Formula	System	Theory	Remark	Zr 3d5/2 core-level binding energy (CLBE, from the surface's pre-adsorption vacuum level, aligned to one measured peak) [eV]
bare monoclinic ZrO2(-111)	surface Zr atom (bonded to 7 O, and to S of the adsorbate; 1.5 Å below the adsorbate-free surface's top heavy atom) beside reacted MeSH (split into CH3S (on Zr) and H (on O)), coverage 0.75 per nm²	HSE06 ΔSCF on r2SCAN+rVV10 geometries	its lab check passed, but had no case like this; its calibration, in a metal, may not carry over; other products may be lower; less sure for a transition metal in a compound	186.79